[r2SCAN+rVV10] CaV2B6 (Immm): electronic density of states near the Fermi level (within about 0.4 eV) = 0.289 states/eV per atom
[GW (G0W0 from r2SCAN)] (101) tetragonal CaBi₂F₈ surface (I4/mmm, #139), film 10.0 angstroms in thickness: calculated band gap Eg = 7.58 eV
[GGA-PBEsol] cubic nickel orthosilicate (Fd3̄m, #227), magnesium-on-nickel substitution (Mg_Ni), 1 out of 8: energy of substitution = -4.70 eV
[HISS] monoclinic Ti₅Nb₅Mo₂ (C2/m, #12), neutral titanium-on-niobium antisite defect (Ti_Nb) (next to 4 Nb and 10 Ti), simulation box of 36 atoms: electronic density of states near the Fermi level (within about 0.4 eV) = 0.938 states/eV per atom
[r²SCAN] (110) monoclinic Y₂V₂O₇ surface (C2/m, #12), film 5.3 angstroms in thickness: work function Φ = 3.45 eV
[HSE06] tetragonal Ti₂Cu₃ (I4/mmm, #139): magnetization M = 0.32 μB per atom
[PET-OMat-S (machine-learned potential)] trigonal RhCoNiAl₃ (P3m1, #156): cell volume per atom = 12.5 Å³ per atom
[HSEsol] orthorhombic Y₄BS₃ (Cmmm, #65): polycrystalline transverse sound velocity = 3.799 km/s, Debye temperature ΘD from the average sound velocity = 458.7 K